First-principles data

At the r²SCAN+rVV10 level, O3 on the bare niobium (110) surface (coverage 0.81 per nm², reacted: split into 3 × O (on Nb), 2 O-O bonds opened) shows a shortest bond length between an O atom of the adsorbate and an Nb atom of the surface of 2.00 angstrom.